Relaxed structures from a DFT study of gaseous LaCl2(NHtBu); name: (tert-butylamido)dichlorolanthanum

They can include metastable forms and fragments. An ion may have rearranged or come apart. Learned potentials proposed many of the starting structures.

The neutral form of LaCl2(NHtBu) (4 C, 2 Cl, 10 H, 1 La and 1 N atoms, singlet), relaxed in ωB97X-D3(BJ):
18
pbc="F F F"
La -2.432 -0.502 1.382
Cl -4.866 -1.164 0.675
Cl -1.512 -0.972 3.811
C 0.593 1.38 -1.181
C 0.329 0.108 -0.361
C 1.206 -1.038 -0.887
C 0.66 0.374 1.113
N -1.09 -0.253 -0.418
H 1.654 1.675 -1.14
H -0.017 2.216 -0.804
H 0.327 1.217 -2.238
H 0.958 -1.259 -1.938
H 1.036 -1.954 -0.299
H 2.278 -0.786 -0.837
H 0.513 -0.526 1.736
H 0.036 1.192 1.522
H 1.707 0.684 1.249
H -1.38 -0.392 -1.382

The cation of LaCl2(NHtBu) (4 C, 2 Cl, 10 H, 1 La and 1 N atoms, charge +1, doublet), relaxed in ωB97X-D3(BJ):
18
pbc="F F F"
La 0.188 2.544 1.464
Cl 2.266 3.537 0.388
Cl 0.387 1.645 3.833
C 1.046 -0.126 0.457
C -0.277 -0.285 -0.304
C -0.031 -0.423 -1.821
C -1.08 -1.492 0.227
N -1.068 0.911 -0.081
H 1.693 -1.004 0.319
H 0.891 -0.063 1.553
H 1.645 0.725 0.076
H 0.514 0.445 -2.22
H 0.573 -1.324 -2.003
H -0.981 -0.532 -2.368
H -0.487 -2.406 0.075
H -1.291 -1.392 1.303
H -2.03 -1.605 -0.316
H -1.958 0.844 -0.582

The anion of LaCl2(NHtBu) (4 C, 2 Cl, 10 H, 1 La and 1 N atoms, charge -1, doublet), relaxed in ωB97X-D3(BJ):
18
pbc="F F F"
La -2.478 -0.25 1.501
Cl -4.861 -1.144 0.65
Cl -1.373 -1.644 3.538
C 0.622 1.35 -1.253
C 0.311 0.147 -0.344
C 1.161 -1.058 -0.789
C 0.669 0.506 1.107
N -1.11 -0.172 -0.368
H 1.694 1.616 -1.234
H 0.033 2.224 -0.933
H 0.346 1.12 -2.297
H 0.903 -1.345 -1.823
H 0.957 -1.922 -0.136
H 2.243 -0.837 -0.755
H 0.5 -0.35 1.783
H 0.059 1.361 1.455
H 1.727 0.799 1.21
H -1.405 -0.401 -1.312

The neutral form of LaCl(NHtBu) (4 C, 1 Cl, 10 H, 1 La and 1 N atoms, doublet), relaxed in ωB97X-D3(BJ):
17
pbc="F F F"
La 2.617 1.279 -0.326
Cl 4.861 1.3 0.999
C -0.512 -1.596 -0.289
C -0.244 -0.122 0.052
C -0.195 0.694 -1.253
C -1.379 0.42 0.935
N 1.054 0.038 0.708
H 0.286 -1.991 -0.938
H -1.481 -1.73 -0.797
H -0.524 -2.2 0.632
H 0.593 0.32 -1.94
H -1.138 0.624 -1.814
H -0.037 1.774 -1.055
H -1.209 1.481 1.173
H -1.415 -0.137 1.885
H -2.362 0.319 0.445
H 1.084 -0.474 1.583

The cation of LaCl(NHtBu) (4 C, 1 Cl, 10 H, 1 La and 1 N atoms, charge +1, singlet), relaxed in ωB97X-D3(BJ):
17
pbc="F F F"
La 2.271 1.475 -0.967
Cl 4.517 1.978 0.085
C -0.342 -1.668 -0.06
C -0.198 -0.148 0.086
C -0.537 0.525 -1.259
C -1.146 0.381 1.168
N 1.197 0.201 0.421
H 0.326 -2.055 -0.847
H -1.377 -1.948 -0.31
H -0.075 -2.167 0.884
H 0.092 0.149 -2.094
H -1.57 0.305 -1.562
H -0.487 1.634 -1.204
H -1.058 1.475 1.27
H -0.899 -0.069 2.142
H -2.193 0.134 0.938
H 1.48 -0.201 1.31

The anion of LaCl(NHtBu) (4 C, 1 Cl, 10 H, 1 La and 1 N atoms, charge -1, singlet), relaxed in ωB97X-D3(BJ):
17
pbc="F F F"
La -2.101 1.336 -2.299
Cl -4.416 0.764 -1.126
C 1.188 -1.21 -0.368
C 0.293 -0.016 0.014
C 1.086 0.937 0.93
C -0.934 -0.535 0.776
N -0.159 0.689 -1.19
H 1.537 -1.763 0.523
H 0.632 -1.9 -1.021
H 2.076 -0.862 -0.923
H 0.454 1.793 1.214
H 1.969 1.333 0.399
H 1.436 0.431 1.848
H -1.518 -1.225 0.146
H -0.636 -1.071 1.693
H -1.596 0.298 1.064
H 0.689 1 -1.681
